First-principles data

The band of the bend of OH bonded to Hf (3 modes per cell) on hydroxylated m-HfO2(-111) with 2.3 terminal and 2.3 bridging OH groups per nm² (computational cell 1.3 nm² in area) was studied in GGA-PBEsol (remark: such values missed their lab check in r2SCAN+rVV10), where its harmonic freq. (intensity-weighted avg.) equals 688 1/cm.

Within r²SCAN+rVV10, a gain peak (mostly the Si-H stretch of SiH2 bonded to I and O) in the infrared difference spectrum (after less before, reacting groups only, field normal to the surface, 20 cm-1 line width) of the step O-H* + SiH2I2 → O-SiH2I* + HI on a-SiO2 (4.1 OH/nm²) (computational cell 1.5 nm² in area) (remark: such values missed their lab check in r2SCAN+rVV10; one small patch, and a learned potential made the glass; the product may have lower forms) is found to have a harmonic frequency of 2284 1/cm.

Within r²SCAN+rVV10, a gain peak (mostly the symmetric B-H stretch of BH2 bonded to Si) in the infrared difference spectrum (after less before, reacting groups only, field normal to the surface, 20 cm-1 line width) of the step BH3(g) → BH2* + H* (at two bonded surface atoms (bare Si and bare Si)) on Si(110) surface with all other sites capped by H (computational cell 1.3 nm² in area) (remark: the product may have lower forms) is found to have a harmonic frequency of 2565 1/cm.

The band of the bend of NH bonded to two Si (mixed with the umbrella of CH3 bonded to Si; one mode per cell) at the reacting site after the step N-H* + SiMe3(NMe2) → N-SiMe2(NMe2)* + CH4 on (0001) face of beta-Si3N4 carrying 6.0 NH2 sites and 6.0 NH sites per nm² (computational cell 1.5 nm² in area) was studied in GGA-PBEsol (remark: such values missed their lab check in r2SCAN+rVV10; the product may have lower forms), where its harmonic frequency equals 1217 1/cm.

A C_Al center in α-aluminum oxide (space group #167) (charge +1, C3 symmetry, local vibrational mode: the 2nd highest of 2, mostly of atoms other than the defect's C) was studied in HSE06 at r²SCAN's lattice (remark: its lab check passed, but had no case like this), where its harmonic vibrational frequency equals 1074 1/cm.

The (B_Si + C_i) complex in 4H-silicon carbide (4H polytype, charge +1, Cs symmetry, local vibrational mode: the 2nd highest of 5) was studied in RPBE at r²SCAN's lattice, where its harmonic vibrational frequency equals 1129 1/cm.

The band of the wag of SiH2 bonded to C and Ge (mixed with the rock of CH3 bonded to Si; Si-C stretch of CH3 bonded to Si; one mode per cell) at the reacting site after the step SiH3CH3(g) → SiH2CH3* + H* (at two bonded surface atoms (bare Ge and bare Ge)) on otherwise H-covered Ge(110) (1.4 nm² cell) was studied in GGA-PBEsol (remark: the product may have lower forms), where its harmonic frequency equals 634 1/cm.

Within GGA-PBEsol, the band of the antisymmetric Mo-O stretch of O bonded to Mo (one mode per cell) at the reacting site after the step C-H* + MoO2Cl2 → C-MoO2Cl* + HCl on diamond(111) with one C–H bond at each surface C atom (computational cell 0.9 nm² in area) (remark: the product may have lower forms) is found to have a harmonic frequency of 965 1/cm.

Within r²SCAN+rVV10, the band of the bend of OH bonded to three Zn (the lower in wavenumber of 2 such; one mode per cell) at the reacting site before the step O-H* + MoO2Cl2 → O-MoO2Cl* + HCl on hydroxylated wurtzite ZnO(0001) (5.6 bridging OH/nm²) (computational cell 1.1 nm² in area) (remark: such values missed their lab check in r2SCAN+rVV10; the slab has an unscreened polarization field; less sure, as it couples to atoms that were held) is found to have a harmonic frequency of 437 1/cm and a harmonic vibrational frequency upon H-to-D isotopic substitution of 345 1/cm.